Calculated properties

Formula; Space group; Case; Theory; Remark; Result; measured
hexagonal iron monoantimonide; P6₃/mmc; -; PBE; -; "a 4.016 Å; cell length c 5.009 Å; mass density 8.431 g/cm³; mean distance to the closest neighbouring atom 2.570 Å; shortest interatomic distance d_min 2.504 Å"; a = 4.064 Å (hexagonal, X-ray diffraction), density 8.05 g/cm³ (hexagonal, X-ray diffraction)
HfTa2C3; Immm; (001) surface, 14.4 Å film; PBE; -; theoretical band gap 0.00 eV; -
trigonal LuAl₃N₄; P3m1; Cd-for-Al substitution (site 3 of 3), 8.33% Cd; PBEsol; -; "a 3.266 Å; cell length c 10.51 Å; average distance from the impurity site to the 4 nearest atoms 2.194 Å; change in cell volume per atom 2.567 %"; -
Mg4Si3GeN8; P1; -; LDA; -; "mass density 3.553 g/cm³; mean distance to the closest neighbouring atom 1.823 Å; a 5.002 Å; lattice constant b 5.298 Å; cell length c 6.459 Å; average nearest-neighbor distance around Ge (CN = 4) 1.845 Å"; -
TiSnS2Se2; Pm; sheet, 3 layers; PBE+D3(BJ); doubtful; work function φ 5.92 eV; -
CuZnSSe; P3m1; (11-20) surface, 5.7 Å film; PBEsol; -; work function φ 5.66 eV; -
beta-tin; -; (100) surface, 11.9 Å film; PBE; doubtful; "mean distance to the closest neighbouring atom 3.002 Å; film thickness (nucleus to nucleus) 8.677 Å; shortest interatomic distance d_min 2.997 Å"; -
monoclinic NbWGe₂Si₂; Cm; (010) surface, 6.6 Å film; r2SCAN+rVV10; -; work function φ 4.63 eV; -
trigonal InGaSb₂; P3m1; (112̄0) surface, 6.7 Å film; PET-OMAD-S (machine-learned potential); -; surface energy σ 0.41 J/m²; -
trigonal Nb₂CoCuSn₂; P3m1; (112̄0) surface, 4.3 Å film; PBEsol; -; theoretical band gap 0.00 eV; -
monoclinic HfTiCl₈; P2; -; PET-OMat-S+D3(BJ) (machine-learned potential); -; formation enthalpy -1.99 eV/atom; -
tetragonal WGeSi; I4mm; (100) surface, 6.5 Å film; LDA; doubtful: it includes the strain energy of another functional's geometry; surface energy σ 2.68 J/m²; -
rhombohedral CdHgAsI; R3m; (112̄0) surface, 6.7 Å film; LDA; -; surface energy σ 0.23 J/m²; -
LaMo6S8; R-3; neutral S interstitial, 30-atom cell; vdW-DF-C09; doubtful; density of electronic states g(E) within roughly 0.4 eV on either side of the Fermi level 0.273 states/eV per atom; -
Ni; Fm-3m; (110) surface, 7.3 Å film; PBEsol; -; surface energy σ 2.69 J/m²; Ni (Fm-3m): mean surface energy 1.73 J/m²
monoclinic VMnSi₄; C2/m; -; MACE-MPA-0 (machine-learned potential); -; "arithmetic mean of the Voigt and Reuss shear moduli 119.6 GPa; Hill-averaged Young's modulus 297.5 GPa; Poisson's ratio (Voigt–Reuss–Hill average) 0.244; longitudinal sound velocity v_l (polycrystalline) 8.393 km/s; S-wave velocity of the polycrystalline material 4.883 km/s; Debye temperature (elastic) 703.6 K"; -
hexagonal NbZrN₂; P6̄m2; (112̄0) surface, 7.6 Å film; PBEsol; -; work function φ 3.86 eV; -
hexagonal TaWS₄; P6̄m2; neutral vacancy on the W sublattice, 24-atom cell, from the pure elements; PBE+D3(BJ); -; E_f 6.33 eV; -
A-type Lu2O3; P-3m1; (0001) surface, 5.7 Å film; PBEsol; -; conduction band minimum below the vacuum level 3.17 eV; Lu2O3 (Ia-3): electron affinity 2 eV
L12 PtFe₃; Pm3̄m; (111) surface, 4.3 Å film; LDA; -; theoretical band gap 0.00 eV; -
tetragonal CuSnO₂; P4mm; nanosheet, 3 layers; rev-vdW-DF2; doubtful; work function φ 5.44 eV; -
rhombohedral In₂SeS; R3m; nanosheet, 1 layer; PBE0@PBE; doubtful; conduction band minimum below the vacuum level 4.00 eV; -
TaNb2C3; P-3m1; (10-10) surface, 8.2 Å film; PBE; -; surface energy σ 3.12 J/m²; -
rock-salt manganese(II) oxide; -; -; PBEsol; "not the ground state; doubtful"; formation enthalpy -1.22 eV/atom; formation enthalpy -385.1 kJ/mol (cubic, 298 K)